| compound | system | theory | remark | result |
|---|---|---|---|---|
| amorphous In-Ga-Zn oxide (In:Ga:Zn = 5:1:3) | O atom (neighbours In at 1.99 Å (which has 5 O), In at 2.04 Å (6 O), In at 2.11 Å (6 O)), defect-free, quenched sample 4, 1 eV broadening, energy scale calibrated to ZnO's measured peak | r²SCAN with a full core hole | not checked against measurements; a learned potential made the glass | O K-edge absorption cross section at the 1st of 4 peaks 0.76 Mb; O K-edge XAS intensity at the top of peak 2 of 4 (as a cross section) 0.89 Mb; peak absorption cross section σ_peak at the oxygen K edge (3rd peak out of 4) 0.38 Mb; O K-edge NEXAFS peak height (absolute cross section, 4th of 4 peaks) 0.40 Mb |
| bare TiN(100) surface versus an amorphous SiO₂ surface with 4.1 OH per nm² | initial uptake of RuO4 after the inhibitor butylphosphonic acid (100 Pa; a full layer wherever it stays), gas-phase precursor at a pressure of 10 Pa | transition-state theory on optB88-vdW//r²SCAN+rVV10 (no better than guessing on published processes) | r2SCAN+rVV10 missed its lab check on sticking probabilities; first steps on ideal surfaces, not a film's selectivity; one patch of a glass that a learned potential made; the slab has a lower form; this approach missed its lab check on selectivity; uptake on TiN(100) is rough | log10 of the uptake rate ratio, TiN(100) versus SiO₂, 150 °C -2.9; log10 of the uptake rate ratio, TiN(100) versus SiO₂, 250 °C -2.6; log10 of the uptake rate ratio, TiN(100) versus SiO₂, 350 °C -1.7 |
| underdense amorphous InGaZnO₄ of density 4.75 g/cm³ | Ga atom (bonded to 5 O; 3.60 Å from the defect) at an O vacancy (charge 0; the missing O was bonded to 3 In; nearest metals In at 1.9 Å, In at 2.1 Å, In at 2.4 Å, Ga at 3.3 Å and Ga at 3.6 Å) | r2SCAN | such values missed their lab check; a learned potential made the glass | ⁷¹Ga quadrupolar coupling constant C_Q 8.4 MHz; EFG asymmetry parameter η 0.84 |
| a-SiO₂ surface, OH coverage 4.1 nm⁻² | reaction O-H* + Si(nPr)Cl3 → O-SiCl3* + C3H8 (first ligand exchange), in-plane supercell area 1.45 nm² | RPBE//r²SCAN+rVV10 | r2SCAN+rVV10 missed its lab check on barriers; one patch of a glass that a learned potential made | Ea from the adsorbed state 2.02 eV; TS energy vs. separated reactants 2.46 eV; reverse activation energy from the adsorbed products 3.11 eV; overall energy barrier including desorption (largest rise from any state to a later one) 2.46 eV |
| amorphous TiO₂ with 4.1×10¹⁴ OH/cm² | reaction Ru(tmm)(CO)3 → Ru(tmm)(CO)2* + CO (Ru(tmm)(CO)3 = tricarbonyl(trimethylenemethane)ruthenium) at a full inhibitor layer of ethanol (bound by EtOH + OH* → C2H5O* + H2O; 4.1 per nm²), in-plane cell area 1.46 nm² | HSE06-D3(BJ)//r²SCAN+rVV10 | not checked against measurements; one patch of a glass that a learned potential made | apparent activation energy relative to the separated reactants 1.31 eV; activation barrier relative to the adsorbed state 2.08 eV; change in transition-state energy on inhibition, inhibited minus uninhibited, most favourable site on each surface 0.51 eV; energy change of reaction from isolated reactants to adsorbed products 0.58 eV; ΔEr for non-interacting reactants going to non-interacting products 0.78 eV |
| adlayer of acac on Ni/Si-terminated NiSi(010) (axes b < a < c) | 1.73 nm² cell, acac: acetylacetonate | rev-vdW-DF2 | - | work function at a coverage of 0.6 per nm² 4.67 eV; mean atoms-in-molecules (Bader) net charge per adsorbate at 0.6 per square nanometre -2.18 e; work function at a coverage of 1.2 per nm² 4.38 eV; mean atoms-in-molecules (Bader) net charge per adsorbate at 1.2 per square nanometre -2.20 e; work function at a coverage of 1.7 per nm² 4.15 eV; mean atoms-in-molecules (Bader) net charge per adsorbate at 1.7 per square nanometre -2.18 e |
| [VOF(OH)₂] (solvent: water) | tetrahedral, spin multiplicity 1 | ωB97M-V/SMD//B3LYP-D4 with 12 explicit outer waters | a species often fell apart among outer waters | total charge on the outer waters from IAO population analysis 0.22 e |
| initially bare TiN(100), after adsorbing 22.4 O per nm² | reaction H2O(g) → O(surface) + H2(g), 0.71 nm² cell | r²SCAN+rVV10 | not checked against measurements; a rebuilt layer, which a real surface needn't reach; the slab may be too thin | ΔEr averaged over coverage from 0 to this value -0.53 eV |
| P42/nmc-phase Hf₀.₅Zr₀.₅O₂ whose cation sites are 6.25% Ga and whose O sites are 1.56% vacant, the vacancies compensating the dopant | 0 GPa, Hf₁₅Zr₁₅Ga₂O₆₃ quasirandom supercell, single configuration | r²SCAN+rVV10 | not checked against measurements | average ion-clamped dielectric constant ε∞ 4.87 |
| surface reaction CH₃C(CH₂)(O)C(CH)CH₂* + O* ⟶ CH₃C(CH)(O)C(CH)CH₂* + OH* on the Ru(101̄1) slab | - | harmonic transition-state theory on r²SCAN+rVV10//rev-vdW-DF2 | the same calculation in rev-vdW-DF2 missed its lab check on barriers | log10 of the forward rate coefficient in s⁻¹ per surface site at 200 °C, for unit coverages of the reactants -4.1; log10 of the forward rate coefficient in s⁻¹ per surface site at 300 °C, for unit coverages of the reactants -1.1; log10 of the forward rate coefficient in s⁻¹ per surface site at 400 °C, for unit coverages of the reactants 1.1; common logarithm of the rate constant of the back reaction in s⁻¹ per site, at 300 °C and unit coverages 3.3 |
| SiCl₂(ads) → SiCl(ads) + Cl(ads) on Si-terminated CoSi₂(111) | - | harmonic transition-state theory on r²SCAN+rVV10//rev-vdW-DF2 | the same calculation in rev-vdW-DF2 missed its lab check on barriers | log10 of the forward rate constant in s⁻¹ at 200 °C 4.4; log10 of the forward rate constant in s⁻¹ at 300 °C 5.9; log10 of the forward rate constant in s⁻¹ at 400 °C 6.9; common logarithm of the rate constant of the back reaction in s⁻¹ per site, at 300 °C and unit coverages 4.2; common logarithm of the reaction probability per molecule striking the surface from the gas at 300 °C 0.0 |
| H₂O₂ + SiH₂(OH)(SnH₃) reaction yielding H₂O + SiH₂(OH)(OSnH₃) in water | 1 M in pure H2O, no dissociation, no explicit solvent waters | LC-ωPBE-D3(BJ)/SMD//B3LYP-D4 | checked against only a few measurements | free-energy change ΔG from reactants to products at 25 °C -452.5 kJ mol⁻¹ |
| hydroxylated monoclinic HfO2(-111), with 2.3 terminal OH and 2.3 bridging OH per nm² | recoil ejection of OH from the surface, one run with OH recoiling as a unit at an initial 6.542 eV along the outward normal, bound to the surface by 1 O–Hf bond, its O starting 0.57 Å below the uppermost atom, 1.31 nm² supercell at 0 K | r²SCAN molecular dynamics | - | vertical displacement of OH at 67.34 fs 3.55 Å |
| Mo(110) slab with a p(2×1) array of O adatoms in threefold-coordinated hollows (½ monolayer) | Si atom (in C3H9Si; bonded to 3 C, and to O of the surface) of reacted SiHMe3 (split into C3H9Si (on O) and H (on Mo)), at a coverage of 0.89/nm² | RPBE ΔSCF on r²SCAN+rVV10 geometries | not checked against measurements; other products may be lower | core-level Si 2p3/2 binding-energy shift (relative to Si bonded to H and 3 C in gaseous SiHMe3, after adding the adsorbate-free surface's work function) -0.07 eV |
| Fe_Mo point defect in suspended monolayer 2H-MoSe₂ | - | dielectric-dependent range-separated hybrid r²SCAN | a charge is only barely stable | stable charge state at midgap Fermi level 0.00 e; most positive stable charge state 1 e; stable charge state, min. -2 e |
| interstitial H defect in a metal/orthorhombic Hf₀.₅Zr₀.₅O₂/metal sandwich with W(001) as both electrodes | 1.5 Å from the outermost electrode layer at interface 2, areal density 7.5×10¹³ cm⁻² | LAK | one site in one model | Bader charge transfer from defect to electrode, in electrons gained by the electrode -0.44; Bader effective charge of the H atom (negative = electrons gained) -0.63 e |
| 5-layer stack of WSe2 in AbA BcB CbC BaB AcA stacking | anion positions in capital letters, lowest atomic plane first | LDA | not checked against measurements | valence band maximum with respect to the top-surface vacuum level -5.160 eV; conduction-band minimum (CBM) measured from the upper-surface vacuum level -4.222 eV |
| Co(tmeda)Cl2 adsorbed on Co/Si-terminated CoSi(100) precovered with 16.6 Si per nm² | 1.56 nm² cell, tmeda: tetramethylethylenediamine | r²SCAN+rVV10//rev-vdW-DF2 | the same calculation in rev-vdW-DF2 missed its lab check on clean surfaces; the surface itself rearranges; the layer rearranges into a lower form than its reference; an adsorbed state may be short-lived; the energy of spin polarization is rev-vdW-DF2's; the slab's lower magnetic state isn't used; it binds differently on the clean surface | adsorption energy difference from the bare surface (positive if weaker) 1.01 eV |
| amorphous 3:1:2 indium-gallium-zinc oxide | In atom (bonded to 6 O at 2.14 to 2.23 Å), defect-free, melt-quenched sample 7 | LAK on r²SCAN geometries | such values missed their lab check, which had only other elements; a learned potential made the glass; the sign means little, as η is near 1 | ¹¹⁵In NMR quadrupolar coupling parameter C_Q -111 MHz |
| H_i defect in amorphous In-Ga-Zn oxide, cation ratio In:Ga:Zn = 10:1:1 | two H–In bonds (1.80 Å, 1.83 Å), first O neighbour of H at 2.60 Å, defect in the -1 charge state | r2SCAN | a learned potential made the glass; this method's wavenumbers just missed their lab check | highest-frequency H vibrational mode (harmonic) 1912 cm⁻¹; Bader net charge on hydrogen -0.44 e |
| reaction Ni(Cp)* → Ni* + (Cp)* on Ni(111) | - | optB88-vdW//rev-vdW-DF2 | the same calculation in rev-vdW-DF2 missed its lab check | activation energy (Ea) relative to the adsorbed reactant state 0.50 eV |
| bare Ir(111) | Si atom (in C3H9Si; bonded to 3 C, and to Ir of the surface) of reacted SiMe3Cl (split into C3H9Si (on Ir) and Cl (on Ir)), coverage 0.98 per nm² | RPBE ΔSCF on r²SCAN+rVV10 geometries | not checked against measurements; other products may be lower | binding-energy shift ΔEB of the Si 2p3/2 level from that of Si bound to 3 C and Cl in gaseous (CH3)3SiCl after addition of the adsorbate-free surface's work function φ -2.54 eV |
| the aqueous reaction HBr + In(OH)2(OIn(OH)2(H2O))(H2O) → InBr(OH)2(H2O) + In(OH)3(H2O) | undissociated molecules at 1 mol/L in pure water, no explicit solvent | ωB97M-V/C-PCM//B3LYP-D4 | checked against only a few measurements | free-energy change ΔG from reactants to products at 25 °C -63.8 kJ mol⁻¹ |
| Cl-covered Si(100)-p(2×1) with all dimers doubly occupied (one Cl per dimer Si) | O atom (in C4H12HfO4; bonded to C and Hf; one of 2 alike) of reacted Hf(OMe)4 (turned into C4H12Cl2HfO4 (with Cl2 from the slab, on Si)), at a coverage of 0.85/nm² | HSE06 ΔSCF on r²SCAN+rVV10 geometries | its lab check passed, but had no case like this; other products may be lower | O 1s binding energy (referenced to the vacuum level of the adsorbate-free surface, calibrated to one measured line) 536.54 eV |
| wurtzite-structure AlN containing 16.7 at.% zinc and 16.7 at.% hafnium relative to total cations | fully relaxed, one Al₃₂Zn₈Hf₈N₄₈ SQS, uniform switching through the layered hexagonal (P6_3/mmc) structure | r²SCAN+rVV10 | - | average anion displacement during polarization switching, measured against the cations 1.144 Å; Z* of an anion averaged over its travel -2.97 e |
| Rb–Hf pair (neutral atoms, isolated) | lowest-lying state found, measured from the free-atom dissociation limit | scalar-relativistic MP2 | not checked against measurements; lacks spin-orbit coupling, which matters here | interaction energy ΔE_int at 1.8 Å 10.27 eV; interaction energy ΔE_int at 2 Å 5.273 eV; interaction energy ΔE_int at 2.2 Å 2.836 eV; interaction energy ΔE_int at 2.4 Å 1.586 eV; interaction energy ΔE_int at 2.6 Å 0.958 eV; interaction energy ΔE_int at 2.8 Å 0.606 eV |
| gas-phase dissociation ZrCl4(thf) → ZrCl3(thf) + Cl | thf: tetrahydrofuran | ωB97M-V//ωB97X-D3(BJ) | not checked against measurements | bond dissociation energy at 0 K 4.72 eV |
| amorphous Ga-Zn-O with Ga:Zn = 2:1 | Ga atom (bonded to 4 O; 2.20 Å from the defect) at interstitial H (charge +1; as a hydroxyl; nearest metals Ga at 2.2 Å, Ga at 2.3 Å, Ga at 2.6 Å, Ga at 2.8 Å and Ga at 3.4 Å) | HSE06 on r²SCAN geometries | such values missed their lab check; a learned potential made the glass | ⁷¹Ga quadrupolar coupling constant C_Q -16.8 MHz |
| Na–V pair (neutral atoms, isolated) | lowest unrestricted SCF solution located | scalar-relativistic r²SCAN | - | twice the total spin projection (2S_z) at 0.15 Å 4; twice the total spin projection (2S_z) at 0.2 Å 2; twice the total spin projection (2S_z) at 0.25 Å 2; twice the total spin projection (2S_z) at 0.3 Å 2; twice the total spin projection (2S_z) at 0.35 Å 2; twice the total spin projection (2S_z) at 0.4 Å 0.00 |
| W(110) with adsorbed (CH₃)₃CNH₂ | - | r²SCAN+rVV10//rev-vdW-DF2 | the same calculation in rev-vdW-DF2 missed its lab check on binding energies | harmonic free energy of adsorption at 10 Pa and 200 °C -0.30 eV; harmonic free energy of adsorption at 10 Pa and 300 °C -0.04 eV; harmonic free energy of adsorption at 10 Pa and 400 °C 0.21 eV |
| perovskite BaTiO3 with 2 La for Ba and 1 Ba vacancy in 8 formula units | lowest arrangement found, stress-free, space group Cm, pseudocubic axes a ≤ b ≤ c, single domain at 0 K and fixed strain | LDA | the same calculation in r2SCAN+rVV10 missed its lab check; a very soft mode makes the permittivity uncertain along one axis; functionals disagree over twofold along one direction; functionals disagree on how polar it is; the cell is polar, so this may be a frozen ferroelectric's response | lowest principal value of the static dielectric constant κ 405; middle eigenvalue of the static dielectric tensor 1240; highest principal value of the static permittivity tensor 1350 |
| the reaction Mo(C6H6)(NH3)* → Mo(C6H6)(NH2)* + H* on Mo/N-terminated β-Mo2N(001) | - | rev-vdW-DF2 | - | N-H bond length in the transition state (breaking bond) 1.36 Å; magnitude of the TS imaginary frequency with the slab atoms held fixed 1165 cm⁻¹; Q_ads^TS (Bader, net) -0.93 e; ZPE(TS) − ZPE(reactant state) -0.18 eV |